We ran r2SCAN+rVV10 on MgZnTe<sub>2</sub> [Pmn2<sub>1</sub>] and found that its mean onsite force constant of the magnesium atoms is 85 N/m, its mean onsite force constant of the zinc atoms is 82 N/m and its mean onsite force constant of the tellurium atoms is 108 N/m.